Formula & System & Method & Remark & Result \\
\hline
breaking of the silicon-silicon bond in SiH₂(OH)-SiH₂OH (a molecular model of silicon) by the F⁻ ion in water & plus 3 explicit H2O, etchant conc. 1 M, proceeding associatively & ωB97M-V/SMD//B3LYP-D4 & this method missed its lab check & Gibbs free energy barrier at 25 °C (largest rise from the reactants or any preceding minimum) 62.5 kJ/mol; log10(k_Eyring/s⁻¹) per bond at 25 °C with 1 mol/L etchant 1.8; dilute-limit log k at 25 °C (k = second-order Eyring rate constant per bond in M⁻¹ s⁻¹) 1.8 \\
the aqueous cleavage of the Si-O bond of SiF3-OSiH3 (a cluster model of SiO2) by HF with H3O⁺ & 3 further explicit waters, etchant at 1 mol/L, its parts already together, associative path & DLPNO-CCSD(T)/CBS//B3LYP-D4 plus ωB97M-V/SMD solvation & this method missed its lab check & Gibbs free energy barrier at 25 °C (largest rise from the reactants or any preceding minimum) 46.7 kJ/mol; log10 of the reaction rate per bond in 1/s from the Eyring equation at 25 °C with the preassociated etchant complex at 1 M 4.6 \\
reaction of water with Si(SiH₃)₃-Br (a cluster model for silicon previously etched with a halogen) that breaks the Si-Br bond in aqueous solution & in pure water, 3 extra waters treated explicitly, direct reaction without adduct formation, not the most favorable pathway found & PBE0-D3(BJ)/SMD//B3LYP-D4 & this method missed its lab check; rough, as a constrained structure stands in for a saddle & Gibbs free energy barrier at 25 °C (largest rise from the reactants or any preceding minimum) 34.1 kJ/mol \\
aqueous hydrolysis of the germanium model compound Ge(OH)₃-GeH₃ at the Ge-Ge bond & extra explicit H2O: 3, medium: pure water, mechanism: associative & PBE0-D3(BJ)/SMD//B3LYP-D4 & this method missed its lab check; ωB97M-V's barriers for Ge and SiGe are far above those from measured etch rates & Gibbs free energy barrier at 25 °C (largest rise from the reactants or any preceding minimum) 149.9 kJ/mol; log₁₀(k_TST/s⁻¹) per bond (pure H₂O, 25 °C) -13.5 \\
the aqueous cleavage of the Si-C bond of Si(OH)3-C≡CH (a cluster model of a low-k film, as made or after a plasma) by F⁻ & 3 further explicit waters, etchant at 1 mol/L, associative path & LC-ωPBE-D3(BJ)/SMD//B3LYP-D4 & this method missed its lab check; B3LYP-D4 and ωB97M-V disagree, so the saddle may be misplaced & Gibbs free energy barrier at 25 °C (largest rise from the reactants or any preceding minimum) 64.2 kJ/mol; log10(k_Eyring/s⁻¹) per bond at 25 °C with 1 mol/L etchant 1.6 \\
wet-etch step in which HF and H₃O⁺ in water jointly break the Si-O bond of the SiO₂ cluster model Si(OH)₃-OSiF₃ & associative route in 1 M pre-associated etchant with 3 extra explicit solvent waters & r2SCAN-D4/SMD//B3LYP-D4 & this method missed its lab check & Gibbs free energy barrier at 25 °C (largest rise from the reactants or any preceding minimum) 44.7 kJ/mol; log10 of the reaction rate per bond in 1/s from the Eyring equation at 25 °C with the preassociated etchant complex at 1 M 5.0 \\
aqueous cleavage of the Si-O bond of Si(CH3)3-OSi(OH)3 (a cluster model of a silylated oxide or low-k film) by HF with HCl & direct reaction with 1 M pre-associated etchant without forming an adduct, 3 extra explicit solvent waters & ωB97M-V/SMD//B3LYP-D4 & this method missed its lab check & Gibbs free energy barrier at 25 °C (largest rise from the reactants or any preceding minimum) 87.3 kJ/mol; log10 of the reaction rate per bond in 1/s from the Eyring equation at 25 °C with the preassociated etchant complex at 1 M -2.5 \\
Si(OH)₃-SiH₃ + HO₂⁻ reaction in water (Si–Si bond oxidation, silicon cluster model) & 1 further explicit water, etchant at 1 mol/L, multistep oxidation & PBE0-D3(BJ)/SMD//B3LYP-D4 & this method missed its lab check; with so few waters the separated reactants lie too high, so the etchant seems too reactive & Gibbs free energy barrier at 25 °C (largest rise from the reactants or any preceding minimum) 24.6 kJ/mol; log10(k_Eyring/s⁻¹) per bond at 25 °C with 1 mol/L etchant 8.5 \\